Simulation summary

According to PBEsol, an Nb_2 cluster adsorbed on the α-cristobalite SiO2(101) surface at a coverage of 4.9 single silanols/nm² (best structure from the search, no reaction with the substrate) (remark: the same calculation in r2SCAN+rVV10 missed its lab check; rests on an intact structure that is metastable against reacting with the surface; a cluster reacted with the surface in this method) has an energy per atom to break the cluster up completely into isolated adatoms on the surface of 2.45 eV, an energy cost of splitting off one atom as an isolated adatom of 4.90 eV and a formation energy per atom with respect to bulk metal of 4.21 eV.
According to r²SCAN+rVV10, the etch step (*As)(*Br)GaBr2 → the surface without it + GaBr3(g) (GaBr3 leaving; once the site has reacted with 3 Br2) on clean In0.5Ga0.5As(110) surface (1.46 nm² surface cell) (remark: its k-points omit Γ, so the gap may be too wide; the alloy is an ordered stand-in) has a highest occupied level of the slab relative to the vacuum level before reaction of -5.97 eV, a slab LUMO energy vs. vacuum before the reaction step of -4.44 eV, a highest occupied energy level of the slab relative to vacuum after the reaction step and removal of any gaseous product of -5.53 eV and a lowest unoccupied orbital energy ε_LUMO of the slab relative to E_vac (post-step, any volatile product removed) of -4.02 eV.
At the r²SCAN+rVV10 level, the band of the Ru-C stretch of CH bonded to two C and Ru (mixed with the antisymmetric Hf-O stretch of O bonded to three Hf and Ru; symmetric Hf-O stretch of O bonded to two Hf and Ru; one mode per cell) at the reacting site after the step O-H* + RuCp2 → O-Ru(C5H5)* + CpH on hydroxylated monoclinic HfO2(-111), with 2.3 terminal OH and 2.3 bridging OH per nm² (1.3 nm² cell) (remark: such values missed their lab check in r2SCAN+rVV10; the product may have lower forms; less sure, as it couples to atoms that were held) shows a harmonic vibrational frequency of 448 cm⁻¹ and a harmonic frequency ω of the deuterated analog (D for H) of 444 cm⁻¹.
At the DD-r²SCAN level, a C_O center in rutile SnO2 in P42/mnm (total spin moment of 0 μB in the 0 charge state and 1 μB in the -1 charge state) (remark: one charge is never the lowest (negative U); a lower electronic state was found; such values missed their lab check) shows an Eem^vert (e⁻ capture, initial q = 0) of 0.54 eV, a vertical defect-to-conduction-band transition energy, initial charge -1 of 2.26 eV, a vertical luminescence energy for valence-band hole capture, initial defect charge -1 of 1.73 eV and a vertical photoionization energy for hole emission from charge state 0 of 3.45 eV.
At the PBEsol + non-self-consistent spin-orbit coupling on rescaled r²SCAN geometries level, a self-supporting film (orientation (0001), thickness 2.06 nm) of trigonal Pd2Al3 in P-3m1 (20 atomic layers, Al termination top and bottom, bulk-truncated d12(Al–Pd) = 1.02 Å) shows a DOS at EF of 0.203 states/(eV atom).
According to ωB97X-D3(BJ), the transition state of the gas-phase ligand exchange WCl6 + Al(N(CH3)2)3 → W(N(CH3)2)Cl5 + Al(N(CH3)2)2Cl (spin multiplicity 1, reaction step 2/2) has an aluminum–chlorine distance for the bond that the reaction forms of 2.21 Å and an Al–Cl Mayer BO (bond made in the reaction) of 0.69.
At the HSE06 level, a nearest-neighbor O_i–Nb_Zr pair in monoclinic ZrO2 in P21/c (charge 0, spin 1/2, about C1 symmetry, nucleus: O with 2 O at 2.03 to 2.31 Å and 3 Zr at 2.12 to 2.36 Å, part of the defect and with the most spin) (remark: this charge is never the stable one) shows a smallest-magnitude principal value of the ¹⁷O hyperfine tensor of 35.5 MHz, an intermediate-magnitude principal value of the ¹⁷O hyperfine tensor of 36.0 MHz, an oxygen-17 hyperfine interaction tensor eigenvalue farthest from zero of -249 MHz and a core spin-polarisation contribution to A_iso(¹⁷O) of 83.2 MHz.
According to r2SCAN, a Si dangling bond (backed by two Si and one Ge, a centre of the Pb family) near the interface of SiO2 on Si0.5Ge0.5(001) strained to Si (0.9 Å into the Si0.5Ge0.5 from interface 1, total charge 0, reaction: Si• + H2 → Si-H + H) (remark: one path at one site in one model; the same calculation in HSE06 missed its lab check) has a reaction energy referenced to isolated reactants, with the products fully separated of 1.25 eV.